Simulation summary

[PET-OMAD-S (machine-learned potential)] rhombohedral Mg₂HfGeSe₆ (#146): elastic tensor component C44 = 21.09 GPa, isotropic Poisson ratio (VRH) = 0.334, polycrystalline longitudinal elastic wave velocity vl = 4.035 km s⁻¹, transverse sound velocity vt of the polycrystalline aggregate = 2.017 km s⁻¹, Debye temperature from elastic constants = 236.9 K
[PET-MAD-S 1.6 (machine-learned potential)] BaScF5 (P4/mmm): elastic tensor component C44 = 26.98 GPa, isotropic Poisson ratio (VRH) = 0.303, polycrystalline longitudinal elastic wave velocity vl = 5.705 km s⁻¹, transverse sound velocity vt of the polycrystalline aggregate = 3.031 km s⁻¹, Debye temperature from elastic constants = 430.1 K
[PET-OMat-S (machine-learned potential)] tetragonal NaAgCdSiTe₄ (#82): elastic tensor component C44 = 9.71 GPa, isotropic Poisson ratio (VRH) = 0.379, polycrystalline longitudinal elastic wave velocity vl = 2.896 km s⁻¹, transverse sound velocity vt of the polycrystalline aggregate = 1.279 km s⁻¹, Debye temperature from elastic constants = 132.4 K
[MACE-MPA-0 (machine-learned potential)] tetragonal ordered CuGa₀.₅Al₁.₅ (#115): elastic tensor component C44 = 48.91 GPa, isotropic Poisson ratio (VRH) = 0.296, polycrystalline longitudinal elastic wave velocity vl = 5.649 km s⁻¹, transverse sound velocity vt of the polycrystalline aggregate = 3.040 km s⁻¹, Debye temperature from elastic constants = 399.1 K
[PET-OMat-S (machine-learned potential)] trigonal HfTaNbC₃ (#164): elastic tensor component C44 = 206.3 GPa, isotropic Poisson ratio (VRH) = 0.232, polycrystalline longitudinal elastic wave velocity vl = 6.667 km s⁻¹, transverse sound velocity vt of the polycrystalline aggregate = 3.938 km s⁻¹, Debye temperature from elastic constants = 572.4 K
[PET-OMat-S+D3(BJ) (machine-learned potential)] Cs2AgAuTe2 (P-6m2): elastic tensor component C44 = 11.91 GPa, isotropic Poisson ratio (VRH) = 0.268, polycrystalline longitudinal elastic wave velocity vl = 2.775 km s⁻¹, transverse sound velocity vt of the polycrystalline aggregate = 1.563 km s⁻¹, Debye temperature from elastic constants = 156.2 K
[MACE-MPA-0 (machine-learned potential)] tetragonal MgNi₂Al (#123): elastic tensor component C44 = 84.50 GPa, isotropic Poisson ratio (VRH) = 0.298, polycrystalline longitudinal elastic wave velocity vl = 5.811 km s⁻¹, transverse sound velocity vt of the polycrystalline aggregate = 3.116 km s⁻¹, Debye temperature from elastic constants = 440.5 K
[MACE-MPA-0 (machine-learned potential)] YCdInO4 (R3m): elastic tensor component C44 = 25.90 GPa, isotropic Poisson ratio (VRH) = 0.397, polycrystalline longitudinal elastic wave velocity vl = 5.301 km s⁻¹, transverse sound velocity vt of the polycrystalline aggregate = 2.193 km s⁻¹, Debye temperature from elastic constants = 295.3 K
[SevenNet-l3i5 (machine-learned potential)] tetragonal AgAl₃As₂Se₂ (#115): elastic tensor component C44 = 10.94 GPa, isotropic Poisson ratio (VRH) = 0.376, polycrystalline longitudinal elastic wave velocity vl = 4.256 km s⁻¹, transverse sound velocity vt of the polycrystalline aggregate = 1.897 km s⁻¹, Debye temperature from elastic constants = 219.2 K
[r2SCAN meta-GGA] cubic ZrTaMo₂ (#225): elastic tensor component C44 = 29.77 GPa, isotropic Poisson ratio (VRH) = 0.398, polycrystalline longitudinal elastic wave velocity vl = 4.797 km s⁻¹, transverse sound velocity vt of the polycrystalline aggregate = 1.976 km s⁻¹, Debye temperature from elastic constants = 256.4 K
[PET-MAD-S 1.6+D3(BJ) (machine-learned potential)] MgHgGe2P4 (I-4): elastic tensor component C44 = 45.12 GPa, frequency of the highest optical mode at Γ in the computed cell = 383.6 cm-1, isotropic Poisson ratio (VRH) = 0.297, polycrystalline longitudinal elastic wave velocity vl = 4.991 km s⁻¹, transverse sound velocity vt of the polycrystalline aggregate = 2.680 km s⁻¹, Debye temperature from elastic constants = 318.3 K
[SevenNet-0 (machine-learned potential)] trigonal Ca₂H₂O₂ClBr (#156): elastic tensor component C44 = 13.26 GPa, isotropic Poisson ratio (VRH) = 0.312, polycrystalline longitudinal elastic wave velocity vl = 4.593 km s⁻¹, transverse sound velocity vt of the polycrystalline aggregate = 2.400 km s⁻¹, Debye temperature from elastic constants = 309.7 K
[vdW-DF2] trigonal Ag₂HfBr₆ (#162): elastic tensor component C44 = 2.10 GPa, frequency of the highest optical mode at Γ in the computed cell = 176.6 cm-1, isotropic Poisson ratio (VRH) = 0.361
[PET-OMat-S (machine-learned potential)] rhombohedral In₂BiTe (#166): elastic tensor component C44 = 17.92 GPa, isotropic Poisson ratio (VRH) = 0.371, polycrystalline longitudinal elastic wave velocity vl = 2.773 km s⁻¹, transverse sound velocity vt of the polycrystalline aggregate = 1.256 km s⁻¹, Debye temperature from elastic constants = 133.8 K
[PET-MAD-S 1.6 (machine-learned potential)] trigonal Ba₂CdO₃ (#164): elastic tensor component C44 = 36.10 GPa, isotropic Poisson ratio (VRH) = 0.407, polycrystalline longitudinal elastic wave velocity vl = 4.069 km s⁻¹, transverse sound velocity vt of the polycrystalline aggregate = 1.608 km s⁻¹, Debye temperature from elastic constants = 207.0 K
[PET-MAD-S 1.6 (machine-learned potential)] trigonal CsHgInCl₆ (#149): elastic tensor component C44 = 7.86 GPa, isotropic Poisson ratio (VRH) = 0.346, polycrystalline longitudinal elastic wave velocity vl = 2.701 km s⁻¹, transverse sound velocity vt of the polycrystalline aggregate = 1.310 km s⁻¹, Debye temperature from elastic constants = 134.8 K
[Stillinger-Weber (force field)] tetragonal CdHg₂S₃ (#119): elastic tensor component C44 = 34.30 GPa, isotropic Poisson ratio (VRH) = 0.306, polycrystalline longitudinal elastic wave velocity vl = 3.950 km s⁻¹, transverse sound velocity vt of the polycrystalline aggregate = 2.089 km s⁻¹, Debye temperature from elastic constants = 237.7 K
[PET-OMat-S (machine-learned potential)] tetragonal BaSrSn (#129): elastic tensor component C44 = 9.83 GPa, isotropic Poisson ratio (VRH) = 0.251, polycrystalline longitudinal elastic wave velocity vl = 2.885 km s⁻¹, transverse sound velocity vt of the polycrystalline aggregate = 1.663 km s⁻¹, Debye temperature from elastic constants = 156.6 K
[PET-OMat-S+D3(BJ) (machine-learned potential)] rhombohedral CuCNTe (#160): elastic tensor component C44 = 4.02 GPa, isotropic Poisson ratio (VRH) = 0.385, polycrystalline longitudinal elastic wave velocity vl = 3.804 km s⁻¹, transverse sound velocity vt of the polycrystalline aggregate = 1.643 km s⁻¹, Debye temperature from elastic constants = 194.9 K
[PET-OMat-S (machine-learned potential)] AlYPd2 (P4/mmm): elastic tensor component C44 = 40.70 GPa, isotropic Poisson ratio (VRH) = 0.359, polycrystalline longitudinal elastic wave velocity vl = 4.350 km s⁻¹, transverse sound velocity vt of the polycrystalline aggregate = 2.038 km s⁻¹, Debye temperature from elastic constants = 261.2 K
[PET-OMat-S (machine-learned potential)] trigonal RbNaCu₂Se₂ (#164): elastic tensor component C44 = 12.94 GPa, isotropic Poisson ratio (VRH) = 0.266, polycrystalline longitudinal elastic wave velocity vl = 3.721 km s⁻¹, transverse sound velocity vt of the polycrystalline aggregate = 2.102 km s⁻¹, Debye temperature from elastic constants = 242.9 K
[PET-OMAD-S (machine-learned potential)] trigonal PbCdSnTe₃ (#156): elastic tensor component C44 = 25.47 GPa, isotropic Poisson ratio (VRH) = 0.318, polycrystalline longitudinal elastic wave velocity vl = 3.031 km s⁻¹, transverse sound velocity vt of the polycrystalline aggregate = 1.565 km s⁻¹, Debye temperature from elastic constants = 167.3 K
[PET-OMAD-S (machine-learned potential)] W4Nb3 (R-3m): elastic tensor component C44 = 82.12 GPa, isotropic Poisson ratio (VRH) = 0.344, polycrystalline longitudinal elastic wave velocity vl = 4.758 km s⁻¹, transverse sound velocity vt of the polycrystalline aggregate = 2.321 km s⁻¹, Debye temperature from elastic constants = 305.3 K
[PET-MAD-S 1.6 (machine-learned potential)] AgRb2GaF6 (P-3m1): elastic tensor component C44 = 3.86 GPa, isotropic Poisson ratio (VRH) = 0.299, polycrystalline longitudinal elastic wave velocity vl = 2.881 km s⁻¹, transverse sound velocity vt of the polycrystalline aggregate = 1.544 km s⁻¹, Debye temperature from elastic constants = 194.1 K